[r2SCAN+rVV10] Ni2GeTe5 (space group P-3m1): density ρ = 7.13 g/cm³, energy relative to competing phases = 17 meV per atom, E_coh = 3.48 eV/atom, D(EF) = 0.47 per eV per atom
[r2SCAN] Nb7C2 (space group P-1): cell volume per atom = 15.5 Å³/atom
[r2SCAN] BaSn2O5 (space group R-3m): density ρ = 6.96 g/cm³, energy relative to competing phases = 81 meV per atom, E_coh = 5.00 eV/atom
[r2SCAN] Co7Pd (space group Fm-3m): formation energy per atom = 0.06 eV/atom
[r2SCAN+U] Rb4AgCuAuF11 (space group P42/mmc): cell volume per atom = 17.9 Å³/atom
[r2SCAN] AgTiNbO5 (space group P-1): calculated minimum direct energy gap = 2.42 eV
[r2SCAN] Fe2PdAg (space group Pmma): formation energy per atom = -0.07 eV/atom
[r2SCAN] Mn2Ga6P (space group P21212): magnetic moment per atom = 0.00 μ_B/atom
[r2SCAN] WN2 (space group P21/c), no spin: density ρ = 11.48 g/cm³, E_coh = 6.18 eV/atom; vs experiment: WN2 (phase not stated): density = 7.7 g/cm³ (298 K)
[r2SCAN] K3AsS4 (potassium tetrathioarsenate) (space group Pnma), (011) facet: specific surface energy = 0.24 J m-2
[r2SCAN+U] Cu3O4 (space group P21): density ρ = 5.49 g/cm³, energy relative to competing phases = 149 meV per atom
[r2SCAN+rVV10] CsTiF5 (space group Pnma): cell volume per atom = 17.1 Å³/atom
[r2SCAN] Sc2Rh (space group P4/mmm) (remark: the magnetic order is undecided): site magnetic moment (max.) = 0.70 μB, saturation magnetic polarisation Js = 0.20 T, magnitude of the spin polarization at the Fermi level = 44 %, lowest energy among non-FM spin configurations, referenced to FM = 0.7 meV per magnetic atom
[r2SCAN] L10 FeNi, (101) facet: specific surface energy = 2.34 J m-2
[r2SCAN] HfCrSn2 (space group I4/mmm): calculated bandgap = 0.00 eV
[r2SCAN] FeInO3 (space group Pna21), (100) facet: specific surface energy = 1.35 J m-2